First-principles data

Crystal & Space group & Case & Method & Remark & Formation energy [eV] \\
\hline
Ta$_{3}$Mo$_{2}$ & R$\bar{3}$m & neutral tantalum vacancy ($\mathrm{V_{Ta}}$) (next to 6 Mo and 8 Ta), 35-atom cell, Ta-rich & DFT-PBEsol & - & 4.97 \\
La$_{9}$Co$_{2}$Sn$_{3}$ & P$\bar{3}$m1 & neutral cobalt vacancy ($\mathrm{V_{Co}}$), 28-atom cell, from the pure elements & DFT-PBEsol & - & 0.23 \\
CdHgZn$_{2}$S$_{4}$ & Pm & neutral cadmium antisite on the zinc site ($\mathrm{Cd_{Zn}}$) (site 2 of 2), 32-atom cell, from the pure elements & r2SCAN+SOC & doubtful: it includes the strain energy of another functional's geometry & 0.16 \\
Pt$_{3}$Cu$_{2}$Al$_{3}$ & P4mm & neutral hydrogen interstitial defect ($\mathrm{H_{i}}$), 32-atom cell, from the pure elements & DFT-r2SCAN & - & 0.56 \\
Sc$_{3}$Pd$_{12}$Sn & P4/mmm & neutral palladium vacancy ($\mathrm{V_{Pd}}$) (site 5 of 5), 32-atom cell, from the pure elements & PET-OMAD-S (machine-learned potential) & - & 1.52 \\
RaPdO$_{2}$ & Cmcm & neutral oxygen vacancy ($\mathrm{V_{O}}$), 32-atom cell, from the pure elements & SCAN & doubtful: it includes the strain energy of another functional's geometry & 2.98 \\
MgLa$_{2}$CoC & P4/mmm & neutral cobalt vacancy ($\mathrm{V_{Co}}$), 30-atom cell, from the pure elements & DFT-PBEsol & - & 3.37 \\
Sc2SiO5 & I41/amd & neutral Si vacancy, 32-atom cell, from the pure elements & BEEF-vdW & doubtful: it includes the strain energy of another functional's geometry & 15.12 \\
CoNiAs & P$\bar{6}$2m & neutral hydrogen interstitial defect ($\mathrm{H_{i}}$), 27-atom cell, from the pure elements & DFT (LDA) & doubtful: it includes the strain energy of another functional's geometry & 0.04 \\
KB$_{2}$TaO$_{6}$ & Pmn2$_{1}$ & neutral boron vacancy ($\mathrm{V_{B}}$), 40-atom cell, from the pure elements & MACE-MPA-0 (machine-learned potential) & - & 8.19 \\
Y2Sc3In3N8 & Cmm2 & neutral N vacancy (next to 1 In, 3 Sc and 2 Y), 32-atom cell, from the pure elements & DFT-r2SCAN & - & 3.76 \\
Zn$_{8}$SSe$_{7}$ & Cm & neutral selenium vacancy ($\mathrm{V_{Se}}$) (site 3 of 5), 32-atom cell, from the pure elements & DFT (LDA) & doubtful: it includes the strain energy of another functional's geometry & 4.00 \\
Ca$_{2}$PtAu & Amm2 & neutral calcium antisite on the gold site ($\mathrm{Ca_{Au}}$), 24-atom cell, from the pure elements & DFT-PBEsol & - & 2.19 \\
La$_{3}$N$_{2}$S & P$\bar{3}$m1 & neutral carbon interstitial defect ($\mathrm{C_{i}}$), 24-atom cell, from the pure elements & DFT-HSE06 & doubtful: it includes the strain energy of another functional's geometry & 0.94 \\
ZrVO$_{4}$F & C2/m & neutral fluorine vacancy ($\mathrm{Vac_{F}}$), 28-atom cell, from the pure elements & DFT (LDA) & doubtful: it includes the strain energy of another functional's geometry & 4.16 \\
Sc4ZrCu & P4/mmm & neutral Sc-on-Zr antisite, 24-atom cell, from the pure elements & DFT-PBEsol & - & 0.12 \\
Hf$_{3}$Zr$_{3}$NbN$_{8}$ & R$\bar{3}$m & neutral zirconium vacancy ($\mathrm{V_{Zr}}$), 30-atom cell, from the pure elements & PET-OMat-S (machine-learned potential) & - & 3.42 \\
CuInW$_{2}$O$_{8}$ & P2 & neutral native tungsten interstitial ($\mathrm{W_{i}}$), 24-atom cell, from the pure elements & r2SCAN+rVV10 & - & 3.86 \\
Sr$_{2}$H$_{3}$B$_{5}$O$_{11}$ & C2 & neutral boron vacancy ($\mathrm{V_{B}}$) (site 3 of 3), 42-atom cell, from the pure elements & DFT-PBEsol & - & 8.93 \\
Mo$_{3}$VS$_{6}$Se$_{2}$ & P3m1 & neutral sulfur vacancy ($\mathrm{Vac_{S}}$) (site 3 of 6), 36-atom cell, from the pure elements & DFT (LDA) & doubtful: it includes the strain energy of another functional's geometry & 3.63 \\
Ge5Si2C & Pm & neutral F interstitial, 32-atom cell, from the pure elements & DFT-PBEsol & - & -1.96 \\
BaAuGa & P2$_{1}$3 & neutral gallium vacancy ($\mathrm{V_{Ga}}$), 24-atom cell, from the pure elements & DFT-PBEsol & - & 1.98 \\
Ag2CuAlSe4 & I-4 & neutral Se-on-Ag antisite (site 1 of 2), 32-atom cell, from the pure elements & MACE-MPA-0 (machine-learned potential) & - & 0.72 \\
MgHgSe$_{2}$ & P1 & neutral mercury vacancy ($\mathrm{V_{Hg}}$) (site 1 of 2), 32-atom cell, from the pure elements & r2SCAN+SOC & doubtful: it includes the strain energy of another functional's geometry & 1.81 \\
Ir$_{3}$InAl$_{2}$ & P4/mmm & neutral nitrogen interstitial defect ($\mathrm{N_{i}}$), 24-atom cell, from the pure elements & DFT-PBEsol & - & 2.87 \\
Sr$_{8}$Sb$_{5}$Te & I$\bar{4}$ & neutral strontium vacancy ($\mathrm{V_{Sr}}$) (site 1 of 2), 28-atom cell, from the pure elements & DFT-r2SCAN & - & 3.83 \\
Hf4Cr2CN5 & P-3m1 & neutral C interstitial, 48-atom cell, from the pure elements & r2SCAN-L & doubtful: it includes the strain energy of another functional's geometry & 3.51 \\
FeNi$_{7}$ & P4/mmm & neutral iron vacancy ($\mathrm{V_{Fe}}$), 32-atom cell, Fe-rich & DFT-r2SCAN & - & 2.09 \\
Sn$_{2}$S$_{3}$ (ditin trisulfide) & - & neutral tin vacancy ($\mathrm{V_{Sn}}$) (6-fold site) in a sheet, 30-atom cell, S-rich & WC & doubtful: it includes the strain energy of another functional's geometry & 1.62 \\
Hf2GaN & P63/mmc & neutral Hf vacancy, 32-atom cell, from the pure elements & DFT-r2SCAN & - & 2.74 \\
Sr$_{7}$Pd$_{2}$Ag$_{2}$ & Imm2 & neutral strontium vacancy ($\mathrm{V_{Sr}}$) (next to 3 Ag and 2 Pd), 33-atom cell, from the pure elements & DFT-r2SCAN & doubtful: a label or description may not fit the structure that was computed & 1.19 \\
La2Pd5Ge2 & P4/mmm & neutral Pd vacancy (12-fold site), 36-atom cell, from the pure elements & AM05 & doubtful: it includes the strain energy of another functional's geometry & 1.24 \\